Computed values

AlGaNP in Cm, -3% biaxial strain in the (010) plane, other dimensions held; GGA-PBEsol; orientationally averaged effective hole mass (harmonic average) 0.314 mₑ; mean biaxial stress (tension positive) -8.811 GPa
C₂MoSi in P4̄m2; MACE-MPA-0 (machine-learned potential); arithmetic mean of the Voigt and Reuss shear moduli 68.88 GPa; VRH-averaged elastic modulus E 179.8 GPa; elastic stiffness c11 282.9 GPa; elastic stiffness c12 45.44 GPa; elastic stiffness c13 111.5 GPa; elastic stiffness c33 290.8 GPa